Computed values

## Np<sub>2</sub>NiLiS<sub>5</sub> (Cmc2<sub>1</sub>)
hybrid DFT (HSE06) results
computed band gap: 0.00 eV

## CaNi2In9 (P6/mmm)
DFT (r2SCAN) results
states at the Fermi level per eV per atom of its element (Ca 3d): 0.32
states at the Fermi level per eV per atom of its element (Ni 3d): 0.56
states at the Fermi level per eV per atom of its element (In 5s): 0.15
states at the Fermi level per eV per atom of its element (In 5p): 0.23

## TaMoB4 (Immm)
DFT (r2SCAN) results
states at Fermi level with spin-orbit coupling: 0.33 per eV per atom

## Na2DyTmTe4 (P2/m)
r²SCAN+rVV10 results
electron density of states mass: 1.1 m_e
effective density of conduction states at 300 K: 2.9e+19 per cm³
distance to the next conduction band: 0.01 eV
hole mass: 0.52 m_e
hole density of states mass: 0.96 m_e
effective density of valence states at 300 K: 2.4e+19 per cm³